Simulation summary

At the DFT-r2SCAN level, diffusion of boron-site silicon via boron vacancies in cubic boron arsenide (space group F-43m) (path: the lowest for long-range travel, charge -2) (remark: a rival form or path lies close; not checked against measurements) shows a diffusion barrier at -1.5% volume change under isotropic (hydrostatic) strain of 3.731 eV, a diffusion barrier at +1.5% volume change under isotropic (hydrostatic) strain of 3.661 eV, a lowest migration barrier over all orientations under -2% biaxial strain in the (001) plane of 3.532 eV, a lowest migration barrier over all orientations under +2% biaxial strain in the (001) plane of 3.433 eV, a diffusion barrier for the most favourable orientation under uniaxial [110] loading, strain -1% of 3.640 eV and a diffusion barrier for the most favourable orientation under uniaxial [110] loading, strain +1% of 3.640 eV.